Calculated properties

| formula | case | functional | remark | result |
|---|---|---|---|---|
| 5-atom Pd cluster on θ-TaN(0001) with a full layer of NH in the sites of the next N | lowest heaped or upright form | PBEsol | an idealized termination | smallest Pd-Pd separation within the cluster 2.54 angstrom; closest contact with a surface H atom 2.01 angstrom; cluster charge by Bader (QTAIM) partitioning 0.01 e; Hirshfeld net spin population N↑ − N↓ of the cluster 0.6 μ_B; adhesion energy from a single-point free-cluster reference at the supported geometry (positive if bound) 2.05 eV |
| supported cluster of 4 palladium atoms on bare β-Si₃N₄(0001) | lowest flat-lying form | r2SCAN+rVV10 | the surface is metastable, as it has a lower form | smallest Pd-Pd separation within the cluster 2.68 angstrom; closest contact with a surface N atom 2.07 angstrom; cluster charge by Bader (QTAIM) partitioning -0.39 e; Hirshfeld net spin population N↑ − N↓ of the cluster 0.0 μ_B; adhesion energy from a single-point free-cluster reference at the supported geometry (positive if bound) 13.60 eV |
| Pd_5 cluster supported on a MoTe₂ monolayer | lowest heaped or upright form | r2SCAN+rVV10 | - | smallest Pd-Pd separation within the cluster 2.59 angstrom; closest contact with a surface Te atom 2.52 angstrom; cluster charge by Bader (QTAIM) partitioning -0.77 e; Hirshfeld net spin population N↑ − N↓ of the cluster 0.0 μ_B; adhesion energy from a single-point free-cluster reference at the supported geometry (positive if bound) 6.88 eV |